Computed values

- NbPd2 [Immm]: TM volume 15.4 Å³/atom
- AgAl5 [P-62m]: DFT-HSE06 volume 16.8 Å³/atom
- CsBeP [P4/nmm]: PET-OMat-S+D3(BJ) (machine-learned potential) shear modulus (Hill average) 19.92 GPa, Young's modulus (Hill average) 46.98 GPa, elastic constant C11 84.42 GPa, elastic constant C12 11.78 GPa, elastic constant C13 15.12 GPa, elastic constant C33 19.03 GPa
- Hf3OZr [Pm-3m]: DFT (LDA) (remark: without LO-TO splitting) highest zone-center phonon frequency 481 cm-1
- CuIrZn4 [P4/mmm]: DFT-PBEsol lowest optical phonon at the zone centre (negative if imaginary) 43.57 cm⁻¹, resistivity from phonons at 300 K (in the basal plane) 18.43 μΩ cm, resistivity from phonons at 300 K (along c) 17.34 μΩ cm, electron-phonon coupling constant λ 0.564, electrons' mean free path at 300 K 7.078 nm
- SbTeSe [C2/m]: PET-OMAD-S (machine-learned potential) formation energy -0.13 eV/atom
- Ga4Ir3Ru [Im-3m]: DFT-HSE06 density of states within about 0.4 eV of the Fermi level 0.136 states/eV per atom
- Au2In2MgSr [P-3m1]: DFT-PBEsol volume 23.6 Å³/atom